Computed values

[vdW-DF-cx] PtNiSi2 in Pmc21: calculated E_gap = 0.00 eV
[PBEsol0] In4SbAs3 in P-43m (remark: doubtful: the run may have ended in a false, metastable or unconverged electronic or spin state): calculated E_gap = 0.00 eV
[DFT (PBE)] LaCu2Si2 in I4/mmm, under uniaxial strain of +4.5% in the [110] direction: calculated E_gap = 0.00 eV [expt.: unstrained LaCu2Si2 (ThCr2Si2 type, I4/mmm): band gap 0 eV (a metal, no gap)]
[DFT (PBEsol)] TiNb3O8 in Immm: calculated E_gap = 0.00 eV
[GW (G0W0 from LDA)] Sr2H2ClBr in P4mm: calculated E_gap = 5.93 eV
[PW91] CuAu-ordered Ga2AsSb in P-4m2, under uniaxial strain of +1% in the [001] direction: calculated E_gap = 0.00 eV [expt.: unstrained GaAs0.5Sb0.5 (alloy, F-43m): band gap 0.81 eV]
[HSE03] lanthanum yttrium oxide in P3m1, lattice parameters set to LaScO3 values: calculated E_gap = 5.46 eV
[DFT (PBE)] Mg3Zn2O5 in I4/mmm, external pressure of 20 GPa: calculated E_gap = 2.54 eV